First-principles data

Task: estimate the PBEsol+D3(BJ) result for Ag3LiO2 in Pn-3m (remark: doubtful: it includes the strain energy of another functional's geometry).
Answer: formation energy -0.14 eV atom⁻¹

Q: What does SCAN give for InCoAgPd3 in P3m1 (remark: doubtful: it includes the strain energy of another functional's geometry)?
A: The formation energy is -0.11 eV atom⁻¹.

Task: estimate the PET-OMAD-S+D3(BJ) (machine-learned potential) result for In5P3As2 in Imm2.
Answer: formation energy -0.14 eV atom⁻¹

Q: What does GGA-PBE give for ordered Hf0.125Zr0.875N in I4/mmm?
A: The formation energy is -1.76 eV atom⁻¹.

Q: What does r²SCAN give for TaZrCa2O6 in P4/mmm?
A: The formation energy is -3.24 eV atom⁻¹.

Q: What does PET-OMat-S (machine-learned potential) give for MoNi6Si6 in P6/mmm?
A: The formation energy is -0.45 eV atom⁻¹.

Task: estimate the SevenNet-0 (machine-learned potential) result for ordered ScGa0.5Al0.5O3 in P-6m2.
Answer: formation energy -3.02 eV atom⁻¹

Q: What does MACE-MPA-0 (machine-learned potential) give for CrNb3N4 in C2/m (remark: not the ground state)?
A: The formation energy is -0.82 eV atom⁻¹.